PBEsol+DMFT run on W3MoCr2 [P4/mmm], (101) surface, 11.6 Å film finished: largest long-lived d-shell local moment in the paramagnetic state = 0.985 Bohr magnetons, largest instantaneous d-shell magnetic moment = 2.241 Bohr magnetons, quasiparticle mass enhancement = 1.322
PBEsol+DMFT run on Mn2VS4 [C2/m], (001) surface, 15.6 Å film finished: largest long-lived d-shell local moment in the paramagnetic state = 3.239 Bohr magnetons, largest instantaneous d-shell magnetic moment = 3.471 Bohr magnetons
PBEsol+DMFT run on L12 Ni₃Fe, point defect Nb_Fe, 1 in 8 finished: largest long-lived d-shell local moment in the paramagnetic state = 2.618 Bohr magnetons, largest instantaneous d-shell magnetic moment = 2.807 Bohr magnetons
PBEsol+DMFT run on Ba₃FeN₃ [P6₃/m], point defect B_N, 1 in 12 finished: largest long-lived d-shell local moment in the paramagnetic state = 1.945 Bohr magnetons, largest instantaneous d-shell magnetic moment = 2.374 Bohr magnetons
PBEsol+DMFT run on Ni8In [I4/mmm], (100) surface, 7.6 Å film finished: largest long-lived d-shell local moment in the paramagnetic state = 0.660 Bohr magnetons, largest instantaneous d-shell magnetic moment = 1.036 Bohr magnetons, quasiparticle mass enhancement = 2.818
PBEsol+DMFT run on MnCo₂Ga₃ [P4/mmm], (110) slab, 3.9 Å film finished: largest long-lived d-shell local moment in the paramagnetic state = 3.539 Bohr magnetons, largest instantaneous d-shell magnetic moment = 3.684 Bohr magnetons
PBEsol+DMFT run on La₂PdZnO₆ [R3̄], neutral point defect Pd_La, 30-atom cell finished: largest long-lived d-shell local moment in the paramagnetic state = 0.791 Bohr magnetons, largest instantaneous d-shell magnetic moment = 1.218 Bohr magnetons
PBEsol+DMFT run on NaNiSO₄F [C2/c] (remark: not the ground state) finished: largest long-lived d-shell local moment in the paramagnetic state = 1.900 Bohr magnetons, largest instantaneous d-shell magnetic moment = 1.927 Bohr magnetons